When the reaction Cu(hfac)(cod)* → Cu(cyclo[CCH2CH2CHCHCH2CH2CH])(hfac)* + H* on Al-terminated θ-CuAl2(001) precovered with 21.9 Cu per nm² (1.83 nm² cell, cod: 1,5-cyclooctadiene, hfac: hexafluoroacetylacetonate) is calculated with rev-vdW-DF2 (remark: this method missed its lab check on clean surfaces' barriers; the surface itself rearranges; the layer rearranges into a lower form than its reference; an adsorbed state may be short-lived; it may split as it lands; counts from the reactant's rearranged layer; the layer is metastable), the intrinsic activation energy of the surface step, from the adsorbed reactant is 0.90 eV.
When the recoil ejection of O from the surface of bare amorphous InGaZnO4 (kick along the outward normal to the O atom, which has 2 O-Ga bonds to the surface and lies 0.38 Å below the highest atom, 1.16 nm² cell at 0 K) is calculated with HSE06 on r2SCAN geometries (remark: not checked against measurements; a learned potential made the glass), the ΔE for removal of neutral O to infinity (all atoms frozen) is 6.14 eV.
We ran LC-ωPBE-D3(BJ)/SMD//B3LYP-D4 on HF attack on an AlF2(H2O)-NHAl(OH)2(H2O) cluster representing AlN with Al–N bond rupture in aqueous medium (3 further explicit waters, etchant at 1 mol/L, a path on which the metal first binds the new group) (remark: this method missed its lab check; the change with temperature is unreliable; the metal has fewer neighbors than in many solids, so may react far more easily than its film; the metal may hold too few waters; ωB97M-V's barriers on metals are below measured ones; forms with a further bridge, which can be much lower, were left out) and found that its log10(k_Eyring/s⁻¹) per bond at 80 °C with 1 mol/L etchant is 5.8.
When the etch step (*Si)3Si(OH) + HF(g) → (*Si)2SiF(OH) + *SiH (HF breaking the Si-Si back bond) on OH-Si(111) (every atop Si site bearing one OH) (1.15 nm² cell) is calculated with rev-vdW-DF2//r2SCAN+rVV10 (remark: not checked against measurements), the E_ads = E(surface + reactant) − E(surface) − E(reactant) is -0.78 eV and the product energy relative to the separated reactants is -0.68 eV.
When CH4 adsorbed on Ni-terminated δ-Ni2Si(100) (axes b < a < c) precovered with 7.6 CH3 per nm² (1.05 nm² cell) is calculated with optB88-vdW//rev-vdW-DF2 (remark: the same calculation in rev-vdW-DF2 missed its lab check on clean surfaces; the search may have missed a lower arrangement of the layer), the adsorption energy, with more negative values meaning stronger binding is -0.17 eV and the E_ads − E_ads(clean surface), positive if weaker is 0.08 eV.
When tin-site osmium (Os_Sn) in rutile SnO2 in P42/mnm (charge +3, spin 1/2, about D2h symmetry, nucleus: O with 3 Sn at 2.05 to 2.08 Å, 3.61 Å from the atom with the most spin, mean of 4 alike) is calculated with r2SCAN on HSE06 geometries, the C_Q(¹⁷O) is 6.40 MHz and the atomic spin population (Voronoi partitioning) is 0.004 electrons.
We ran r2SCAN molecular dynamics on one impact of a neutral 25 eV Ne atom on unsupported monolayer h-BN (incident along the normal, aimed at a point 0.1 Å from the highest B atom, on a line that passes 0.10 Å from B at the top and 1.38 Å from N at the top, slab at 0 K) (remark: one trajectory, not a mean) and found that its final KE of the retained atoms (t = 185 fs) is 10.10 eV, its rise in the system's potential energy when the run ends at 185 fs is 11.66 eV and its total energy absorbed by the damping that represents the bulk at the final time of 185 fs is 1.61 eV.
We ran RPBE on r2SCAN geometries on nickel diffusion via vacancies in TiSi in Pnma (on Si's site, paired with a vacancy of Si, axes b < c < a) (remark: not checked against measurements; an upper bound; activation energies built on it missed their lab check) and found that its diffusion barrier along [010] is 2.64 eV, its upper bound on the migration barrier for three-dimensional diffusion is 2.71 eV and its highest transition-state energy among the impurity hops, referenced to the ground-state impurity–vacancy complex is 1.10 eV.
When an O atom (bonded to 2 In and 1 Ga; 2.63 Å from the defect) at interstitial H (charge -1; as a hydroxyl; nearest metals Ga at 2.4 Å, In at 2.5 Å, In at 2.6 Å, Ga at 2.6 Å and Ga at 2.8 Å) in amorphous In-Ga oxide (In:Ga = 1:1) is calculated with LAK on r2SCAN geometries (remark: such values missed their lab check; a learned potential made the glass; it may ionize in a larger cell; metals trap two of the electrons, and in HSE06 such forms are almost never as stable as charge +1; includes a lasting rearrangement of the glass), the nuclear quadrupole coupling constant C_Q of ¹⁷O is 2.79 MHz.
We ran DFT (r2SCAN) on an O atom (bonded to 1 Ga and 2 Zn; 2.31 Å from the defect) at an O vacancy with one H 2.6 Å away (charge -1; as H on metal; the missing O was bonded to 1 Ga and 3 Zn; the metals nearest to the vacant site are Ga at 1.5 Å, Zn at 1.7 Å, Zn at 1.8 Å, Zn at 3.0 Å and Ga at 3.3 Å) in amorphous mixed oxide of indium, gallium and zinc in the atomic proportions 1:3:2 (remark: such values missed their lab check; a learned potential made the glass; metals trap two of the electrons, and in HSE06 such forms are almost never as stable as charge +1) and found that its nuclear quadrupole coupling constant C_Q of ¹⁷O is 4.67 MHz and its quadrupolar asymmetry is 0.30.
When the reaction O-H* + NbCl5 → O-NbCl4* + HCl (first ligand exchange) on hydroxylated m-HfO2(-111) (2.3 terminal OH nm⁻², 2.3 bridging OH nm⁻²) (1.31 nm² cell) is calculated with HSE06-D3(BJ)//r2SCAN+rVV10 (remark: a surface atom is also pulled from its site; other bonds change too), the theoretical band gap of the thin slab after the reaction step (surface states included, any gas-phase product removed) is 4.05 eV, the position of the slab's highest filled level on the vacuum scale following the reaction and release of any volatile product is -8.07 eV and the energy of the slab's lowest unoccupied state relative to the vacuum level after reaction and removal of any gas-phase product is -4.02 eV.
When an I atom (bonded to 2 La of the surface; accepting 2 H bonds from O) of reacted SiH2I2 (split into H2ISi (on O) and I (on La)) on hydroxylated hexagonal La2O3(0001), with 10.0 OH per nm² (coverage 0.83 per nm²) is calculated with r2SCAN ΔSCF on r2SCAN+rVV10 geometries (remark: its lab check passed, but had no case like this; one of several forms of this termination; the surface is metastable, as it has a lower form; other products may be lower; a little less sure, as it converged slowly), the binding energy E_b of the iodine 3d5/2 level with respect to the vacuum level of the surface without adsorbates (calibrated to one measured line) is 622.52 eV.